Calculated properties

4H-Si (P63/mmc) / PBEsol / hole mass (harmonic mean over directions) 0.285 m_e [lab value: Si (Fd-3m): hole mass = 0.54 m_e]
Al₂PBi (R3̄m, rhombohedral) / PBEsol / density of states at the Fermi level 0.407 states/eV per atom / mean Fermi velocity 9.900 10⁵ m/s